Computed values

r2SCAN predicts that trigonal Sn6Ge5Si [P3m1] has a DOS near EF (about ±0.4 eV) of 0.139 states/eV per atom.
r2SCAN gives orthorhombic In3Au12Sb [Fmm2] a DOS near EF (about ±0.4 eV) of 0.281 states/eV per atom.
r2SCAN gives the Te_{Sb} defect (next to 1 Al and 3 In) in trigonal Al5InP4Sb2 [P3m1] (1 in 6) a DOS near EF (about ±0.4 eV) of 0.179 states/eV per atom.
HSE06 gives substitutional vanadium on the Mo site (site 2 of 2) in triclinic MoNaO2 [P-1] (1 in 8) (remark: doubtful: the cell isn't fully relaxed) a DOS near EF (about ±0.4 eV) of 0.090 states/eV per atom.
PBEsol gives monoclinic Al8N4As3P [Cm] a DOS near EF (about ±0.4 eV) of 0.130 states/eV per atom and an E_mix (ref. Al2NP and Al2NAs, both Pmn21) of 3.162 meV per atom.
HSE06 gives the Zn_{In} defect (site 4 of 4) in trigonal InAgAu [P3m1] (1 in 16) a DOS near EF (about ±0.4 eV) of 0.248 states/eV per atom.
PBEsol gives tetragonal Ga3CuFe2 [P4/mmm] a DOS near EF (about ±0.4 eV) of 0.859 states/eV per atom, a spin polarization P close to the Fermi level of -33.49 % and a largest local magnetic moment (spin contribution) of 0.431 μ_B.
r2SCAN predicts that the La_{Ca} defect in rhombohedral Al3RhCa2 [R-3m] (1 in 8) has a DOS near EF (about ±0.4 eV) of 0.488 states/eV per atom.
optB88-vdW predicts that Ba3Zn3Ga [P-1] has a DOS near EF (about ±0.4 eV) of 0.835 states/eV per atom.
LDA gives the Si_{C} defect in vanadium aluminum carbide MAX phase [P63/mmc] (1 in 8) a DOS near EF (about ±0.4 eV) of 0.612 states/eV per atom.
r2SCAN predicts that Mg5AgSn4 [P4/mmm] (remark: doubtful) has a DOS near EF (about ±0.4 eV) of 0.404 states/eV per atom.
PBEsol gives the V_{Sc}[0] defect in cubic Pt7Sc [Fm-3m] (32-atom cell) a DOS near EF (about ±0.4 eV) of 1.000 states/eV per atom.
HSE06 predicts that hexagonal ZnLaSi [P-6m2] has a DOS near EF (about ±0.4 eV) of 0.504 states/eV per atom.
HSE06 predicts that the Ni_{i}[0] defect in cubic CuNiTe [F-43m] (24-atom cell) has a DOS near EF (about ±0.4 eV) of 0.383 states/eV per atom.
r2SCAN gives the V_{Fe}[0] defect (next to 6 Fe and 2 Ni) in monoclinic NiCo2Fe5 [Pm] (32-atom cell) a DOS near EF (about ±0.4 eV) of 0.607 states/eV per atom, a spin polarization P close to the Fermi level of -56.99 %, a net μ_spin per cell of 71.12 μ_B and a largest local magnetic moment (spin contribution) of 3.048 μ_B.
rVV10 predicts that the Bi_{Te} defect (site 3 of 4) in trigonal SnHfTe4 [P3m1] (1 in 16) has a DOS near EF (about ±0.4 eV) of 0.450 states/eV per atom.
r2SCAN predicts that P substituting for O in LaRu4Cu3O12 [Im-3] (1 in 24) has a DOS near EF (about ±0.4 eV) of 0.679 states/eV per atom.
r2SCAN predicts that As substituting for Ge in Mn4Fe2GeSi [P-4m2] (1 in 4) (remark: doubtful: the run may have ended in a false, metastable or unconverged electronic or spin state) has a DOS near EF (about ±0.4 eV) of 0.647 states/eV per atom, a spin polarization P close to the Fermi level of -4.32 %, a net μ_spin per cell of 64.92 μ_B and a largest local magnetic moment (spin contribution) of 3.388 μ_B.
r2SCAN gives the Mg_{Ag} defect (next to 12 Ag) in cubic Ag7Au [Fm-3m] (1 in 28) a DOS near EF (about ±0.4 eV) of 0.265 states/eV per atom.
MS-PBEl gives Ti6C2N [P42/mnm] a DOS near EF (about ±0.4 eV) of 0.564 states/eV per atom.
r2SCAN gives the V_{Hf}[0] defect in rhombohedral Zr2HfAl4C6 [R3m] (52-atom cell) a DOS near EF (about ±0.4 eV) of 0.262 states/eV per atom.
r2SCAN+D3(BJ)+SOC predicts that a neutral Mo-on-W antisite (next to 4 Mo and 4 W) in TaW2Mo [F-43m] (32-atom cell) has a DOS near EF (about ±0.4 eV) of 0.422 states/eV per atom.
r2SCAN+SOC gives the S_{N} defect (site 1 of 2) in hexagonal Hf4SiN3 [P63/mmc] (1 in 18) (remark: doubtful: the k-mesh, or the interpolation on it, may be too coarse) a DOS near EF (about ±0.4 eV) of 0.356 states/eV per atom.
r2SCAN gives Sn substituting for Rh in VRh3 [Pm-3m] (1 in 24) (remark: doubtful: the average over energy may be far from the value at the Fermi level itself, and can even change the other way) a DOS near EF (about ±0.4 eV) of 0.720 states/eV per atom.
LDA predicts that monoclinic Tl2SrP2 [C2/m] has a DOS near EF (about ±0.4 eV) of 0.095 states/eV per atom.
HISS gives tetragonal GaAgPt2 [P4/mmm] a DOS near EF (about ±0.4 eV) of 0.197 states/eV per atom.
r2SCAN predicts that Cr substituting for In in φ-AgIn2 [I4/mcm] (1 in 16) has a DOS near EF (about ±0.4 eV) of 0.383 states/eV per atom, a spin polarization P close to the Fermi level of 1.46 %, a net μ_spin per cell of 4.372 μ_B and a largest local magnetic moment (spin contribution) of 4.247 μ_B.
PBEsol gives the Cd_{Ni} defect in epsilon-FeSi-type nickel monosilicide (1 in 16) (remark: doubtful: the average over energy may be far from the value at the Fermi level itself, and can even change the other way) a DOS near EF (about ±0.4 eV) of 0.424 states/eV per atom.
r2SCAN+SOC gives a neutral Rh-on-Zn antisite in LaRh2Zn3 [P6/mmm] (36-atom cell) a DOS near EF (about ±0.4 eV) of 0.530 states/eV per atom.
HSE06 gives the In_{Sn} defect in hexagonal SnRh2Y [P63/mmc] (1 in 8) a DOS near EF (about ±0.4 eV) of 0.501 states/eV per atom.
r2SCAN+SOC predicts that In8N3Sb5 [Cm] has a DOS near EF (about ±0.4 eV) of 0.190 states/eV per atom.
LDA gives the Al_{In} defect in tetragonal In2Mg6N [P4/mmm] (1 in 8) a DOS near EF (about ±0.4 eV) of 0.330 states/eV per atom.